First-principles data

Crystal; Space group; Case; Functional; Result
TiPdNiAl; P-6m2; (10-10) plane strained biaxially by -1%; r2SCAN; "energy relative to the unstrained cell 2.715 meV/atom; mean in-plane stress, positive in tension -2.886 GPa"
Ca2CdO3; P-3m1; -; mBEEF; hole mass (harmonic mean over directions) 0.924 m_e
Sn2BiSbTe5; P1; P1 order with 67% unlike pairs; PET-OMat-S (machine-learned potential); energy of formation -0.20 eV/atom
MgHf4N5; I4/m; uniaxial [001] strain of -0.75%; r2SCAN; "density of states within about 0.2 eV of the Fermi level 0.197 states/eV per atom; energy relative to the unstrained cell 1.184 meV/atom; uniaxial stress, positive in tension -4.347 GPa"